{"compound": "gas-phase reaction Ga(NEt2)3 + H2O → Ga(NEt2)2(OH) + HNEt2", "method": "PBE0-D3(BJ)", "remark": "not checked against measurements; the saddle lies below the separated products; the reactants first form a complex; the barrier from the reactants' complex may be much higher", "single-step enthalpy barrier at 298 K from separated reactants [kJ/mol]": -31.7, "entropy of the transition state relative to the separated reactants at 298 K and 1 bar, single step [J/(mol K)]": -167}
{"compound": "substitutional zirconium at the Hf site in the 180° polarization domain wall lying on (100) in Pca2_1 HfO2", "system": "no sign change of the tetragonal X_2⁻ mode, polar layers in register, net charge 0, defect at fractional position (0.5, 0, 0.5) of the nonpolar parent, wall area 51 Å² per defect, wall migration by the shift-inside path (O stays in its cation tetrahedron)", "method": "PBEsol on r²SCAN+rVV10 geometries", "remark": "not checked against measurements; the fixed cell favours places midway through a step; depends on the cell's width", "energy barrier for the domain wall to step through the defect in the easier direction [eV]": 0.302, "domain-wall step barrier through the defect, harder direction [eV]": 0.302, "ΔE_barrier for the DW to pass the defect, overall, easier direction [eV]": 0.324, "largest overall uphill energy for the domain wall to get past the defect, harder of the two directions [eV]": 0.324}
{"compound": "wurtzite GaN", "space_group": "P63mc", "system": "Si on Ga's site, charge +1, no free-carrier scattering, 1e20 defects/cm³, averaged over directions", "method": "HSE06 (partly with r²SCAN force constants) + T-matrix and Boltzmann transport", "remark": "the same calculation in r2SCAN missed its lab check on dopants that give free carriers", "κ_lat at 300 K with the defects modeled as pure mass disorder [W/(m K)]": 181}
{"compound": "gas-phase ion-pair formation e⁻ + GeH(NMe2)2 → Ge(NMe2)2⁺ + H⁻ + e⁻", "method": "B2GP-PLYP-D3(BJ)//ωB97X-D3(BJ)", "remark": "not checked against measurements", "reaction threshold energy from thermochemistry at 0 K [eV]": 8.06}
{"compound": "bare Cu(111) slab", "system": "reaction [C6H4N3]* + Ru(EtCp)2 → EtCp* + [C6H4N3]Ru(EtCp)* (Ru(EtCp)2 = bis(ethylcyclopentadienyl)ruthenium) at a full inhibitor layer of benzotriazole (bound by benzotriazole → C6H4N3* + ½ H2; 4.7 per nm²), lateral cell area 1.48 nm², under 10 Pa of gas", "method": "transition-state theory on optB88-vdW//r²SCAN+rVV10", "remark": "not checked against measurements; a surface atom is drawn up, over an unknown barrier; from a constrained structure, not a true saddle; with estimated vibrations", "log10 of the forward rate constant from the adsorbed state (s⁻¹) at 250 °C": -43.8}
{"compound": "unimolecular decomposition of the free OsOF3 cation to F + OsOF2⁺", "method": "ωB97M-V//ωB97X-D3(BJ)", "remark": "not checked against measurements", "ΔE of dissociation at 0 K [eV]": 2.75}
{"compound": "unsupported (111) nanosheet comprising 5 cationic layers of m-Hf0.5Zr0.5O2 (P21/c)", "system": "alternating Hf and Zr planes, -3% biaxial strain, clean surfaces", "method": "LDA on r²SCAN+rVV10 geometries", "remark": "not checked against measurements", "γ_surf (mean of both faces, relative to the equally strained crystal) [J m-2]": 1.5, "energy relative to the unstrained bulk monoclinic (P21/c) phase [meV per cation]": 471.3, "ΔE_bulk of the parent crystal at the same strain vs. the strain-free m-phase (P21/c) [meV per cation]": 34.3, "magnitude of the vacuum-level step across the film [eV]": 0.04}
{"compound": "amorphous InGaZnO4", "system": "O atom (neighbours Ga at 1.83 Å (which has 4 O), In at 2.12 Å (5 O), In at 2.15 Å (5 O); 4.0 Å from the defect) at an O vacancy holding one H (charge +1; as H on metal; the missing O was bonded to 3 In; nearest metals In at 2.0 Å, In at 2.1 Å, In at 2.3 Å, Zn at 3.1 Å and In at 3.1 Å)", "method": "HSE06 ΔSCF on r²SCAN geometries", "remark": "not checked against measurements; a learned potential made the glass; without the cell's charged background, about 0.2 eV higher per unit of positive charge", "O 1s core-level shift (CLS) from the mean O binding energy in the pristine film [eV]": -0.14}
{"compound": "the gas-phase reaction Sc(NEtMe)3 → ScH(NEtMe)2 + MeN=CHMe", "method": "ωB97M(2)//PBE0-D3(BJ)", "remark": "not checked against measurements", "ΔH(298 K) of reaction [kJ/mol]": 183.2}
{"compound": "NiCp2 adsorbed on Ni/Si-terminated NiSi(010) (axes b < a < c)", "method": "RPBE//rev-vdW-DF2", "remark": "the same calculation in rev-vdW-DF2 missed its lab check on binding energies", "harmonic Gibbs free energy of adsorption at 10 Pa and 200 °C [eV]": 0.58, "harmonic Gibbs free energy of adsorption at 10 Pa and 300 °C [eV]": 0.88, "harmonic Gibbs free energy of adsorption at 10 Pa and 400 °C [eV]": 1.18}
{"compound": "amorphous SiO2", "system": "one Xe atom, at one cell's bottleneck, in a ring of 7 Si and 7 O atoms, centred 2.19 Å from the nearest atom of the undisturbed glass, closest contact Xe to O 2.71 Å", "method": "PBE0-D3(BJ) on r²SCAN+rVV10 geometries", "remark": "not checked against measurements; a learned potential made the glass", "permeation activation energy E_P (maximum along the most favorable pathway through the glass, measured from the free gas) [eV]": 2.59, "migration energy E_m (deepest site to the peak of the lowest-barrier path across the glass) [eV]": 2.64}
{"compound": "wurtzite Al0.75Sc0.25N with 8.33% Ga on the cation sublattice", "system": "fully relaxed Al32Sc12Ga4N48 supercell, one special quasi-random structure", "method": "HSE06", "remark": "this method missed its lab check", "calculated band-gap energy (counting any defect levels) [eV]": 4.8}
{"compound": "an N dangling bond (backed by three Ga) near the interface of Al2O3 on GaN(0001)", "system": "1.0 Å into the GaN from interface 2, the N face, (000-1), of GaN against Al2O3, total charge 0, reaction: N• + H2 → N-H + H", "method": "RPBE", "remark": "one path at one site in one model; the start is hardly a minimum; not checked against measurements", "reaction energy [eV]": -0.48}
{"compound": "dissociation of adsorbed CCN into adsorbed C2 and adsorbed N on the Ru/Si-terminated (110) surface of CsCl-type RuSi", "method": "harmonic transition-state theory on RPBE//rev-vdW-DF2", "remark": "a much lower path may exist", "log10 of the forward rate coefficient in s⁻¹ at 200 °C": -14.2, "log10 of the forward rate coefficient in s⁻¹ at 300 °C": -9.7, "log10 of the forward rate coefficient in s⁻¹ at 400 °C": -6.5, "common logarithm of the rate constant of the back reaction in s⁻¹ per site, at 300 °C and unit coverages": -0.5}
{"compound": "NbBr⁻ formation by electron attachment to gas-phase NbBr2 with loss of a neutral bromine atom", "method": "B2GP-PLYP-D3(BJ)//ωB97X-D3(BJ)", "remark": "not checked against measurements; a ground state's spin is unsure", "reaction threshold energy from thermochemistry at 0 K [eV]": 3.40}
{"compound": "oxygen interstitial defect in a-Ga-Zn-O, Ga/Zn = 1/5", "system": "site whose q = 0 relaxed structure is a peroxide, Zn–O distances 1.94 and 2.00 Å to one O and 1.96 and 1.97 Å to its partner, n-type limit with E_F at the CBM, ½O2 reservoir", "method": "HSE06", "remark": "a learned potential made the glass; not checked against measurements, and a related check on crystals missed; a single hole may be bound too weakly; one site in one model", "charged-state formation energy (q = -1) [eV]": -0.10}
{"compound": "CuAl2", "space_group": "I4/mcm, No. 140", "system": "Ar hopping between interstitial positions, ∥ [001], fastest axis", "method": "PBEsol + harmonic transition-state theory on rescaled r²SCAN geometries and vibrations", "remark": "not checked against measurements; the small cell strains the interstitial, raising its energy; the small cell strains the saddle, raising its energy; one saddle of the network is mostly a move of host atoms, with an assumed prefactor; most of the impurity would be trapped at vacancies, so a measured diffusivity would be lower", "log10 of the diffusion coefficient in m²/s at 100 °C": -8.2, "log10 of the diffusion coefficient in m²/s at 400 °C": -7.7, "log10 of the diffusion coefficient in m²/s at 800 °C": -7.5, "apparent activation energy of the diffusion coefficient at 400 °C [eV]": 0.08, "log₁₀ of the diffusivity prefactor in m²/s at 400 °C": -7.1}
{"compound": "bare RuAl(110)", "system": "surface Ru atom (bonded to 6 Al and 4 Ru, and to 2 F of the adsorbate; 0.1 Å above the adsorbate-free surface's top heavy atom) beside reacted CF3 (split into CF (on Ru) and 2 × F (on Al and Ru)), coverage 1.00 per nm²", "method": "r²SCAN ΔSCF on r²SCAN+rVV10 geometries", "remark": "its lab check passed, but had no case like this; its calibration, in a metal, may not carry over; other products may be lower", "binding energy of the Ru 3d5/2 photoemission line (zero at the Fermi level, calibrated using one measured line) [eV]": 278.55}
{"compound": "Al3Li", "space_group": "Pm-3m, No. 221", "system": "substitutional Li on the Al sublattice paired with a single Al vacancy", "method": "r2SCAN", "remark": "this method missed its lab check on diffusion in compounds", "effective formation energy at 300 °C and exact stoichiometry [eV]": 1.11}
{"compound": "gas-phase reaction Al(N(CH3)2)(C2H5)2 → AlH(N(CH3)2)(C2H5) + C2H4", "method": "ωB97M(2)//PBE0-D3(BJ)", "remark": "the same calculation in ωB97M-V missed its lab check on main-group barriers", "activation enthalpy at 298 K (one step) [kJ/mol]": 166.1}
{"compound": "cyclo[CH(CH2CH3)CH2CH2CH2CH2] adsorbed on Ru(10-11)", "method": "rev-vdW-DF2", "ΔZPE_ads [eV]": -0.09, "net Bader charge of the adsorbate [e]": 0.01, "work function change upon adsorption at one adsorbate per 0.93 nm² [eV]": -0.93, "highest harmonic wavenumber of the adsorbate [cm⁻¹]": 3024}
{"compound": "gaseous InH2(OEt)⁻", "system": "doublet, anion of: ethoxodihydridoindium", "method": "ωB97X-D3(BJ)", "shortest center-to-ligand In-H distance [Å]": 1.781, "longest In(center)–H(ligand) distance [Å]": 1.793, "In–O distance [Å]": 2.098, "H–In–H interatomic angle [degrees]": 115, "H-In-O bond angle [degrees]": 104}
{"compound": "gaseous WO2H2⁺", "system": "doublet, cation of: dihydridodioxotungsten", "method": "ωB97X-D3(BJ)", "ZPE [eV]": 0.549, "lowest vibrational frequency in the harmonic approximation [cm⁻¹]": 230, "highest ν_harm [cm⁻¹]": 2120}
{"compound": "aqueous cleavage of the Si-Si bond of Si(OH)-Si at a corner of a ten-atom cage cut from silicon and capped with H, as on a (111) face (a cluster model of silicon) by HF", "system": "3 extra explicit H2O, [etchant] = 1 M, associative pathway", "method": "LC-ωPBE-D3(BJ)/SMD//B3LYP-D4", "remark": "this method missed its lab check", "Gibbs free energy of the reactant complex relative to the separated reactants at 25 °C [kJ/mol]": 18.1, "Gibbs free energy of the first intermediate (adduct) relative to the separated reactants at 25 °C [kJ/mol]": 68.3, "relative free energy of the bond-cleaved second intermediate bearing a new group on its center (25 °C, sum of isolated reactants set to zero) [kJ/mol]": 104.7, "Gibbs free energy change at 25 °C from the separated reactants to the third transition state (2 H transfers) [kJ/mol]": 101.2, "Gibbs free energy change from the separated reactants to the product complex at 25 °C [kJ/mol]": -53.2}
{"compound": "reaction MoCp(NO)* → Mo(Cp)* + NO* on Mo(321)", "method": "rev-vdW-DF2", "remark": "this method puts whole depositions too far uphill", "ΔE_rxn (species adsorbed separately) [eV]": 0.16}
{"compound": "isolated neutral Sn–Sb atom pair", "system": "pair energy minus the sum of the isolated-atom energies, lowest state found", "method": "scalar-relativistic r²SCAN", "remark": "not checked against measurements", "pair interaction energy at an interatomic distance of 0.35 Å [eV]": 9396.9, "pair interaction energy at an interatomic distance of 0.4 Å [eV]": 6554.2, "pair interaction energy at an interatomic distance of 0.45 Å [eV]": 4766.1, "pair interaction energy at an interatomic distance of 0.5 Å [eV]": 3543.1, "pair interaction energy at an interatomic distance of 0.6 Å [eV]": 2011.3, "pair interaction energy at an interatomic distance of 0.7 Å [eV]": 1172.7}
{"compound": "amorphous indium-zinc oxide (2:1 In:Zn)", "system": "In atom (neighbours O at 2.15, 2.15, 2.22, 2.33 and 2.44 Å; H at 1.91 Å; nearest metal Zn at 3.16 Å; 1.91 Å from the defect) at interstitial H (charge -1; as H on metal; nearest metals In at 1.9 Å, In at 2.1 Å, In at 3.6 Å, In at 3.7 Å and In at 3.8 Å)", "method": "r2SCAN", "remark": "not checked against measurements; a learned potential made the glass; usually not the lowest form at this charge; without the cell's charged background, about 0.2 eV higher per unit of positive charge; with the core hole its sign may differ", "initial-state ΔBE(In 1s) vs. the In mean in the defect-free film [eV]": 0.21, "change in the atom's initial-state In 1s binding energy on introducing the defect [eV]": -0.03}
{"compound": "4H-SiC", "system": "Cl(C)–v(C) pair, h-site C next to h-site C, N↑ − N↓ equivalent to 1 μB with defect charge +2 and 0 μB with defect charge +1, not the ground-state form but a metastable one at charge +2", "method": "r2SCAN", "remark": "this method missed its lab check", "(+2/+1) charge transition level above the VBM [eV]": 0.93, "(+2/+1) charge transition level below the CBM [eV]": 1.67}
{"compound": "GaAs:Se (F-43m, [Se] = 1.4×10²¹ cm⁻³, 6.25% of the As sublattice)", "system": "non-SOC calculation, ordered array of neutral impurities, host at its undoped r2SCAN lattice constants", "method": "TASK on r²SCAN geometries", "remark": "not checked against measurements; the sampled k-points may miss some valleys", "Fermi level referenced to the CBM in the charged, jellium-compensated undoped cell with as many conduction electrons [eV]": 0.802}
{"compound": "gas-phase reaction between BBr3 and SiCl2 yielding the insertion product BBr2SiBrCl2", "method": "CCSD(T)//ωB97X-D3(BJ)", "remark": "the same calculation in ωB97M-V missed its lab check on activation energies; its basis overbinds saddles with such heavy atoms, so the barrier is probably too low", "activation enthalpy at 298 K relative to the separated reactants on the singlet surface [kJ/mol]": 0.0}
{"compound": "O vacancy with 2 added H atoms near the amorphous Al2O3/amorphous InGa3Zn2O8 interface", "system": "in the amorphous Al2O3, 1.2 Å away from interface 1", "method": "HISS", "remark": "one site in one model; one charge is only metastable; includes a wider rearrangement of the stack; the same calculation in HSE06 missed its lab check", "ε(+2/+1) − E_VBM, a-InGa3Zn2O8 [eV]": 5.27}
{"compound": "cathodic half-reaction converting [IrCl3(H2O)3]⁺ to neutral [IrCl3(H2O)3] in aqueous media", "method": "ωB97M-V/SMD//B3LYP-D4 with no outer waters and a literature proton hydration energy", "remark": "this method missed its lab check; the method's mean absolute error on like measurements is 0.49 V", "standard reduction potential on the SHE scale [V]": 2.16}